| Formula | Case | Functional | Remark | Enthalpy of mixing from the two-dimensional end members ZnPbO2 and ZnGeO2 of the same structure type [meV/atom] |
|---|---|---|---|---|
| Zn4PbGe3O8 | atomically thin sheet | AM05 | doubtful: the cell and its end members may not have kept one structure | -19.41 |